r2SCAN+rVV10 predicts that the 119Sn Mössbauer parameters of SnCsSeS2 [P-1] has a Sn IS vs. CaSnO3 or SnO2 of 1.27 mm/s, a tin quadrupole splitting Δ of 0.59 mm/s, an EFG tensor eigenvalue V_zz for Sn of -6.89 ×10²¹ V/m² and an asymmetry parameter η of the Sn EFG tensor of 0.50.
DFT-r2SCAN gives the 119Sn Mössbauer parameters of chalcopyrite SnBeP2 a Sn IS vs. CaSnO3 or SnO2 of 1.63 mm/s, a tin quadrupole splitting Δ of -0.12 mm/s, an EFG tensor eigenvalue V_zz for Sn of 1.45 ×10²¹ V/m² and an asymmetry parameter η of the Sn EFG tensor of 0.00.
DFT-r2SCAN predicts that the 119Sn Mössbauer parameters of SnInLa4O [Cmcm] has a Sn IS vs. CaSnO3 or SnO2 of 1.83 mm/s, a tin quadrupole splitting Δ of 0.45 mm/s, an EFG tensor eigenvalue V_zz for Sn of 4.73 ×10²¹ V/m² and an asymmetry parameter η of the Sn EFG tensor of 0.98.
DFT-r2SCAN gives the 119Sn Mössbauer parameters of SnCoLa2O6 [C2/m] a Sn IS vs. CaSnO3 or SnO2 of 0.18 mm/s, a tin quadrupole splitting Δ of 0.18 mm/s, an EFG tensor eigenvalue V_zz for Sn of -1.99 ×10²¹ V/m² and an asymmetry parameter η of the Sn EFG tensor of 0.74.
DFT-r2SCAN gives the 119Sn Mössbauer spectrum of La3CoGa3Sn2 [P-62m] a Sn IS vs. CaSnO3 or SnO2 of 2.04 mm/s, a tin quadrupole splitting Δ of 1.80 mm/s, an EFG tensor eigenvalue V_zz for Sn of -21.7 ×10²¹ V/m² and an asymmetry parameter η of the Sn EFG tensor of 0.00.
DFT-r2SCAN gives the 119Sn Mössbauer parameters of SnGaSr2S5 [Cmc21] a Sn IS vs. CaSnO3 or SnO2 of 2.67 mm/s, a tin quadrupole splitting Δ of 0.44 mm/s, an EFG tensor eigenvalue V_zz for Sn of -5.16 ×10²¹ V/m² and an asymmetry parameter η of the Sn EFG tensor of 0.39.
r2SCAN+rVV10 predicts that the 119Sn Mössbauer spectrum of Ga2SnGeS6 [Fdd2] has a Sn IS vs. CaSnO3 or SnO2 of 3.90 mm/s, a tin quadrupole splitting Δ of -0.66 mm/s, an EFG tensor eigenvalue V_zz for Sn of 7.31 ×10²¹ V/m² and an asymmetry parameter η of the Sn EFG tensor of 0.76.
DFT-r2SCAN gives the 119Sn Mössbauer parameters of Sn2PtSc6 [P-62m] a Sn IS vs. CaSnO3 or SnO2 of 1.78 mm/s, a tin quadrupole splitting Δ of -0.97 mm/s, an EFG tensor eigenvalue V_zz for Sn of 11.7 ×10²¹ V/m² and an asymmetry parameter η of the Sn EFG tensor of 0.00.
DFT-r2SCAN predicts that the 119Sn Mössbauer parameters of Sn2InAg8 [C2/m] has a Sn IS vs. CaSnO3 or SnO2 of 2.16 mm/s, a tin quadrupole splitting Δ of -1.60 mm/s, an EFG tensor eigenvalue V_zz for Sn of 19.3 ×10²¹ V/m² and an asymmetry parameter η of the Sn EFG tensor of 0.16.
DFT-r2SCAN gives the 119Sn Mössbauer parameters of SnGa3Ir2Ca2 [Cm] a Sn IS vs. CaSnO3 or SnO2 of 1.78 mm/s, a tin quadrupole splitting Δ of -0.95 mm/s, an EFG tensor eigenvalue V_zz for Sn of 11.4 ×10²¹ V/m² and an asymmetry parameter η of the Sn EFG tensor of 0.08.
r2SCAN+rVV10 gives the 119Sn Mössbauer spectrum of SrSnSe2 [Pmn21] a Sn IS vs. CaSnO3 or SnO2 of 3.73 mm/s, a tin quadrupole splitting Δ of -0.50 mm/s, an EFG tensor eigenvalue V_zz for Sn of 5.87 ×10²¹ V/m² and an asymmetry parameter η of the Sn EFG tensor of 0.39.
r2SCAN+rVV10 gives the 119Sn Mössbauer spectrum of PdSnSe4 [P2/m] a Sn IS vs. CaSnO3 or SnO2 of 1.51 mm/s, a tin quadrupole splitting Δ of 0.38 mm/s, an EFG tensor eigenvalue V_zz for Sn of -4.50 ×10²¹ V/m² and an asymmetry parameter η of the Sn EFG tensor of 0.34.
DFT-r2SCAN gives the 119Sn Mössbauer parameters of SnZnNi4 [C2/m] a Sn IS vs. CaSnO3 or SnO2 of 1.36 mm/s, a tin quadrupole splitting Δ of -0.69 mm/s, an EFG tensor eigenvalue V_zz for Sn of 7.57 ×10²¹ V/m² and an asymmetry parameter η of the Sn EFG tensor of 0.80.
DFT-r2SCAN predicts that the 119Sn Mössbauer spectrum of Pt15Zn4Sn [P4/mmm] has a Sn IS vs. CaSnO3 or SnO2 of 1.47 mm/s, a tin quadrupole splitting Δ of -0.21 mm/s, an EFG tensor eigenvalue V_zz for Sn of 2.51 ×10²¹ V/m² and an asymmetry parameter η of the Sn EFG tensor of 0.00.
r2SCAN+rVV10 gives the 119Sn Mössbauer spectrum of K4SnSe4 [Pnma] a Sn IS vs. CaSnO3 or SnO2 of 1.46 mm/s, a tin quadrupole splitting Δ of 0.43 mm/s, an EFG tensor eigenvalue V_zz for Sn of -5.07 ×10²¹ V/m² and an asymmetry parameter η of the Sn EFG tensor of 0.37.
DFT-r2SCAN predicts that the 119Sn Mössbauer parameters of SnIn2Au2 [Cmcm] has a Sn IS vs. CaSnO3 or SnO2 of 2.46 mm/s, a tin quadrupole splitting Δ of -0.21 mm/s, an EFG tensor eigenvalue V_zz for Sn of 2.39 ×10²¹ V/m² and an asymmetry parameter η of the Sn EFG tensor of 0.46.
DFT-r2SCAN gives the 119Sn Mössbauer parameters of SnAlLa2 [Amm2] a Sn IS vs. CaSnO3 or SnO2 of 1.82 mm/s, a tin quadrupole splitting Δ of 0.66 mm/s, an EFG tensor eigenvalue V_zz for Sn of -7.35 ×10²¹ V/m² and an asymmetry parameter η of the Sn EFG tensor of 0.73.
DFT-r2SCAN gives the 119Sn Mössbauer spectrum of CaMg14Sn [Amm2] a Sn IS vs. CaSnO3 or SnO2 of 2.19 mm/s, a tin quadrupole splitting Δ of 1.38 mm/s, an EFG tensor eigenvalue V_zz for Sn of -16.3 ×10²¹ V/m² and an asymmetry parameter η of the Sn EFG tensor of 0.38.
r2SCAN+rVV10 gives the 119Sn Mössbauer parameters of VSn2RbF8 [P-1] a Sn IS vs. CaSnO3 or SnO2 of 3.55 mm/s, a tin quadrupole splitting Δ of 1.50 mm/s, an EFG tensor eigenvalue V_zz for Sn of -18.0 ×10²¹ V/m² and an asymmetry parameter η of the Sn EFG tensor of 0.22.
DFT-r2SCAN gives the 119Sn Mössbauer spectrum of Pt9ZnSn2 [P4/mmm] a Sn IS vs. CaSnO3 or SnO2 of 1.45 mm/s, a tin quadrupole splitting Δ of -0.08 mm/s, an EFG tensor eigenvalue V_zz for Sn of 1.00 ×10²¹ V/m² and an asymmetry parameter η of the Sn EFG tensor of 0.00.
r2SCAN+rVV10 predicts that the 119Sn Mössbauer parameters of Sn2PaLi3Te6 [C2/m] has a Sn IS vs. CaSnO3 or SnO2 of 3.67 mm/s, a tin quadrupole splitting Δ of 0.08 mm/s, an EFG tensor eigenvalue V_zz for Sn of -0.91 ×10²¹ V/m² and an asymmetry parameter η of the Sn EFG tensor of 0.61.
DFT-r2SCAN gives the 119Sn Mössbauer parameters of SnInLi2 [Pmmn] a Sn IS vs. CaSnO3 or SnO2 of 2.17 mm/s, a tin quadrupole splitting Δ of -0.41 mm/s, an EFG tensor eigenvalue V_zz for Sn of 4.46 ×10²¹ V/m² and an asymmetry parameter η of the Sn EFG tensor of 0.79.
DFT-r2SCAN gives the 119Sn Mössbauer parameters of ordered In1.5Ga4.5Sn [Immm] a Sn IS vs. CaSnO3 or SnO2 of 2.63 mm/s, a tin quadrupole splitting Δ of 0.37 mm/s, an EFG tensor eigenvalue V_zz for Sn of -3.90 ×10²¹ V/m² and an asymmetry parameter η of the Sn EFG tensor of 0.92.
r2SCAN+rVV10 gives the 119Sn Mössbauer parameters of SnNpRbTe3 [P21/m] a Sn IS vs. CaSnO3 or SnO2 of 2.87 mm/s, a tin quadrupole splitting Δ of 0.76 mm/s, an EFG tensor eigenvalue V_zz for Sn of -8.89 ×10²¹ V/m² and an asymmetry parameter η of the Sn EFG tensor of 0.42.